Computed values

[PBEsol] GeSi3O8 (space group Cmmm): energy relative to the Immm order = -2.745 meV/atom
[PET-MAD-S 1.6 (machine-learned potential)] Ti2VCN2 (space group C2), atomic ordering with Imm2 symmetry: energy relative to the Immm order = -5.721 meV/atom
[PW91] Sn3GeO8 (space group Pmmm) (remark: doubtful: it includes the strain energy of another functional's geometry): energy relative to the Immm order = 18.25 meV/atom
[rSCAN] Sn3SiO8 (space group Pmmm), Pmmm order with 0% unlike pairs (remark: doubtful: it includes the strain energy of another functional's geometry): energy relative to the Immm order = 56.71 meV/atom
[LDA+U] TiSnSi2O8 (space group Pmmn) (remark: doubtful: it includes the strain energy of another functional's geometry): energy relative to the Immm order = -10.93 meV/atom
[r²SCAN+D3(BJ)] HfZr3O8 (space group Pmmm): energy relative to the Immm order = 0.315 meV/atom
[PBE] Hf3TiO8 (space group Cmmm) (remark: doubtful: it includes the strain energy of another functional's geometry): energy relative to the Immm order = -0.801 meV/atom
[WC] Hf2TiN3 (space group C2/c) (remark: doubtful: it includes the strain energy of another functional's geometry): energy relative to the Immm order = -0.817 meV/atom